Simulation summary

[DFT (r2SCAN)] amorphous indium gallium zinc oxide with an atomic ratio of In:Ga:Zn = 2:1:3, In atom (bonded to 5 O; 3.60 Å from the defect) at an O vacancy holding one H (charge +1; as H on metal; the missing O was bonded to 1 Ga and 2 Zn; nearest metals Ga at 1.8 Å, Zn at 1.9 Å, Zn at 2.1 Å, Zn at 2.9 Å and Ga at 3.3 Å) (remark: not checked against measurements; a learned potential made the glass; without the cell's charged background, about 0.2 eV higher per unit of positive charge; with the core hole its sign may differ): initial-state chemical shift of the In 1s binding energy from its mean in the defect-free film = 0.13 eV, initial-state In 1s core-level binding energy shift relative to the same atom in the defect-free structure = 0.05 eV
[DFT (r2SCAN)] amorphous In-Ga oxide (In:Ga = 2:1), In atom (bonded to 6 O; 3.49 Å from the defect) at interstitial H (charge -1; as a hydroxyl; nearest metals Ga at 2.3 Å, In at 2.4 Å, In at 2.5 Å, In at 2.7 Å and In at 2.8 Å) (remark: not checked against measurements; a learned potential made the glass; it may ionize in a larger cell; metals trap two of the electrons, and in HSE06 such forms are almost never as stable as charge +1; without the cell's charged background, about 0.2 eV higher per unit of positive charge; with the core hole its sign may differ): initial-state chemical shift of the In 1s binding energy from its mean in the defect-free film = 0.06 eV, initial-state In 1s core-level binding energy shift relative to the same atom in the defect-free structure = -0.19 eV
[DFT (r2SCAN)] amorphous In-Ga-Zn oxide (In:Ga:Zn = 4:1:1), In atom (neighbours O at 2.08, 2.12, 2.18, 2.23 and 2.62 Å; H at 1.84 Å; nearest metal In at 2.96 Å; 1.84 Å from the defect) at an O vacancy holding one H (charge +1; as H on metal; the missing O was bonded to 3 In; nearest metals In at 2.1 Å, In at 2.2 Å, In at 2.9 Å, In at 3.7 Å and In at 3.7 Å) (remark: not checked against measurements; a learned potential made the glass; without the cell's charged background, about 0.2 eV higher per unit of positive charge; with the core hole its sign may differ): initial-state chemical shift of the In 1s binding energy from its mean in the defect-free film = 0.15 eV, initial-state In 1s core-level binding energy shift relative to the same atom in the defect-free structure = 0.24 eV
[DFT (r2SCAN)] amorphous ternary oxide containing indium and gallium in a mole ratio of 3 to 1, In atom (bonded to 5 O; 2.88 Å from the defect) at interstitial H (charge +1; as a hydroxyl; nearest metals In at 2.5 Å, In at 2.7 Å, In at 2.9 Å, In at 3.0 Å and In at 3.1 Å) (remark: not checked against measurements; a learned potential made the glass; without the cell's charged background, about 0.2 eV higher per unit of positive charge; with the core hole its sign may differ): initial-state chemical shift of the In 1s binding energy from its mean in the defect-free film = -0.08 eV, initial-state In 1s core-level binding energy shift relative to the same atom in the defect-free structure = 0.03 eV
[DFT (r2SCAN)] amorphous indium gallium zinc oxide with an atomic ratio of In:Ga:Zn = 1:2:1, In atom (neighbours O at 2.09, 2.17, 2.18, 2.19 and 2.25 Å; nearest metal Ga at 3.06 Å; 3.38 Å from the defect) at interstitial H (charge +1; as a hydroxyl; nearest metals Ga at 2.4 Å, Ga at 2.5 Å, In at 2.6 Å, Ga at 2.7 Å and In at 3.0 Å) (remark: not checked against measurements; a learned potential made the glass; without the cell's charged background, about 0.2 eV higher per unit of positive charge; with the core hole its sign may differ): initial-state chemical shift of the In 1s binding energy from its mean in the defect-free film = 0.69 eV, initial-state In 1s core-level binding energy shift relative to the same atom in the defect-free structure = 0.35 eV
[DFT (r2SCAN)] amorphous ternary oxide containing indium and zinc in a mole ratio of 2 to 1, In atom (bonded to 5 O; 3.12 Å from the defect) at interstitial H (charge +1; as a hydroxyl; nearest metals Zn at 2.4 Å, Zn at 2.5 Å, Zn at 2.5 Å, In at 2.8 Å and Zn at 2.9 Å) (remark: not checked against measurements; a learned potential made the glass; without the cell's charged background, about 0.2 eV higher per unit of positive charge; with the core hole its sign may differ): initial-state chemical shift of the In 1s binding energy from its mean in the defect-free film = 0.24 eV, initial-state In 1s core-level binding energy shift relative to the same atom in the defect-free structure = 0.09 eV
[DFT (r2SCAN)] amorphous indium gallium zinc oxide with an atomic ratio of In:Ga:Zn = 3:2:1, In atom (bonded to 5 O; to 6 O without the defect; 3.89 Å from the defect) at an O vacancy (charge 0; the missing O was bonded to 1 In, 1 Ga and 1 Zn; nearest metals Zn at 1.6 Å, Ga at 1.6 Å, In at 2.2 Å, Ga at 3.2 Å and Ga at 3.7 Å) (remark: not checked against measurements; a learned potential made the glass; with the core hole its sign may differ): initial-state chemical shift of the In 1s binding energy from its mean in the defect-free film = 0.12 eV, initial-state In 1s core-level binding energy shift relative to the same atom in the defect-free structure = 0.09 eV
[DFT (r2SCAN)] amorphous ternary oxide containing indium and zinc in a mole ratio of 1 to 2, In atom (with a share of the trapped electrons; neighbours O at 2.14, 2.20, 2.22, 2.30 and 2.53 Å; nearest metal In at 2.93 Å; 2.17 Å from the defect) at an O vacancy holding one H (charge -1; as H on metal; the missing O was bonded to 2 In and 2 Zn; nearest metals In at 1.9 Å, Zn at 2.1 Å, Zn at 2.1 Å, In at 2.2 Å and Zn at 3.5 Å) (remark: not checked against measurements; a learned potential made the glass; it may ionize in a larger cell; metals trap two of the electrons, and in HSE06 such forms are almost never as stable as charge +1; without the cell's charged background, about 0.2 eV higher per unit of positive charge; with the core hole its sign may differ): initial-state chemical shift of the In 1s binding energy from its mean in the defect-free film = -0.11 eV, initial-state In 1s core-level binding energy shift relative to the same atom in the defect-free structure = 0.08 eV
[DFT (r2SCAN)] amorphous ternary oxide containing indium and zinc in a mole ratio of 5 to 1, In atom (neighbours O at 2.10, 2.11, 2.20 and 2.21 Å; H at 1.83 Å; nearest metal Zn at 3.18 Å; 1.83 Å from the defect) at two interstitial H from a split H2 (charge 0; as one H on metal and a hydroxyl; the metals nearest to either H are In at 1.8 Å, Zn at 2.3 Å, Zn at 2.4 Å, In at 2.8 Å and In at 2.8 Å) (remark: not checked against measurements; a learned potential made the glass; with the core hole its sign may differ): initial-state chemical shift of the In 1s binding energy from its mean in the defect-free film = -0.23 eV, initial-state In 1s core-level binding energy shift relative to the same atom in the defect-free structure = -0.33 eV
[DFT (r2SCAN)] amorphous ternary oxide containing indium and gallium in a mole ratio of 1 to 2, In atom (bonded to 6 O; to 5 O without the defect; 3.20 Å from the defect) at an O vacancy (charge +2; the missing O was bonded to 2 In and 1 Ga; nearest metals Ga at 2.0 Å, In at 2.1 Å, In at 2.5 Å, In at 3.0 Å and In at 3.2 Å) (remark: not checked against measurements; a learned potential made the glass; without the cell's charged background, about 0.2 eV higher per unit of positive charge; with the core hole its sign may differ): initial-state chemical shift of the In 1s binding energy from its mean in the defect-free film = -0.21 eV, initial-state In 1s core-level binding energy shift relative to the same atom in the defect-free structure = -0.12 eV
[DFT (r2SCAN)] amorphous ternary oxide containing indium and gallium in a mole ratio of 1 to 1, In atom (bonded to 5 O; 3.74 Å from the defect) at an O vacancy (charge +2; the missing O was bonded to 2 In and 1 Ga; nearest metals In at 2.3 Å, In at 2.4 Å, Ga at 3.3 Å, In at 3.4 Å and In at 3.6 Å) (remark: not checked against measurements; a learned potential made the glass; without the cell's charged background, about 0.2 eV higher per unit of positive charge; with the core hole its sign may differ): initial-state chemical shift of the In 1s binding energy from its mean in the defect-free film = -0.21 eV, initial-state In 1s core-level binding energy shift relative to the same atom in the defect-free structure = -0.10 eV
[DFT (r2SCAN)] amorphous indium gallium zinc oxide with an atomic ratio of In:Ga:Zn = 2:1:2, In atom (neighbours O at 2.17, 2.18, 2.18, 2.22, 2.22 and 2.43 Å; nearest metal In at 3.09 Å; 3.34 Å from the defect) at interstitial H (charge +1; as a hydroxyl; nearest metals Ga at 2.4 Å, Zn at 2.4 Å, Ga at 2.9 Å, Zn at 3.0 Å and In at 3.3 Å) (remark: not checked against measurements; a learned potential made the glass; without the cell's charged background, about 0.2 eV higher per unit of positive charge; with the core hole its sign may differ): initial-state chemical shift of the In 1s binding energy from its mean in the defect-free film = 0.49 eV, initial-state In 1s core-level binding energy shift relative to the same atom in the defect-free structure = 0.14 eV
[DFT (r2SCAN)] amorphous In-Ga-Zn oxide (In:Ga:Zn = 3:1:1), In atom (bonded to 5 O; 2.06 Å from the defect) at an O vacancy (charge +2; the missing O was bonded to 1 In, 1 Ga and 1 Zn; nearest metals In at 2.1 Å, Ga at 2.1 Å, Zn at 2.4 Å, In at 3.2 Å and Ga at 3.3 Å) (remark: not checked against measurements; a learned potential made the glass; without the cell's charged background, about 0.2 eV higher per unit of positive charge; with the core hole its sign may differ): initial-state chemical shift of the In 1s binding energy from its mean in the defect-free film = -0.02 eV, initial-state In 1s core-level binding energy shift relative to the same atom in the defect-free structure = 0.10 eV
[DFT (r2SCAN)] amorphous indium gallium zinc oxide with an atomic ratio of In:Ga:Zn = 2:3:1, In atom (bonded to 5 O and 1 H; to 6 O without the defect; 2.17 Å from the defect) at interstitial H (charge -1; as H on metal; nearest metals Zn at 1.7 Å, Ga at 2.0 Å, In at 2.2 Å, In at 2.3 Å and Zn at 2.9 Å) (remark: not checked against measurements; a learned potential made the glass; usually not the lowest form at this charge; without the cell's charged background, about 0.2 eV higher per unit of positive charge; with the core hole its sign may differ): initial-state chemical shift of the In 1s binding energy from its mean in the defect-free film = 0.28 eV, initial-state In 1s core-level binding energy shift relative to the same atom in the defect-free structure = 0.26 eV
[DFT (r2SCAN)] amorphous ternary oxide containing indium and zinc in a mole ratio of 1 to 1, In atom (bonded to 4 O and 1 H; to 5 O without the defect; 1.82 Å from the defect) at an O vacancy holding one H (charge +1; as H on metal; the missing O was bonded to 1 In and 2 Zn; nearest metals Zn at 1.8 Å, In at 2.1 Å, Zn at 2.4 Å, Zn at 3.4 Å and Zn at 3.5 Å) (remark: not checked against measurements; a learned potential made the glass; the structure isn't a minimum in HSE06; without the cell's charged background, about 0.2 eV higher per unit of positive charge; with the core hole its sign may differ): initial-state chemical shift of the In 1s binding energy from its mean in the defect-free film = 0.46 eV, initial-state In 1s core-level binding energy shift relative to the same atom in the defect-free structure = 0.57 eV
[DFT (r2SCAN)] In2O3 in the amorphous state, In atom (bonded to 5 O and 1 H; to 5 O without the defect; 1.90 Å from the defect) at an O vacancy holding one H (charge +1; as H on metal; the missing O was bonded to 4 In; nearest metals In at 1.9 Å, In at 2.2 Å, In at 2.2 Å, In at 2.7 Å and In at 3.4 Å) (remark: not checked against measurements; a learned potential made the glass; without the cell's charged background, about 0.2 eV higher per unit of positive charge; with the core hole its sign may differ): initial-state chemical shift of the In 1s binding energy from its mean in the defect-free film = 0.45 eV, initial-state In 1s core-level binding energy shift relative to the same atom in the defect-free structure = 0.19 eV